In-doped diamond (Fd-3m) with [In] = 2.8×10²¹ cm⁻³ (1.56 at.% on C sites), without spin-orbit coupling, periodic arrangement of neutral dopant atoms, undoped bulk r2SCAN cell dimensions; r2SCAN (remark: not checked against measurements; the valence band edge is ill-defined); calculated mean energy of the minority-spin In p level in the gap (above the valence band edge) 0.75 eV; calculated bottom of the minority-spin In p level in the gap (above the valence band edge) 0.30 eV; calculated top of the minority-spin In p level in the gap (above the valence band edge) 1.06 eV; filling of the minority-spin In p level in the gap 80 %; share on In of the minority-spin In p level in the gap 27 %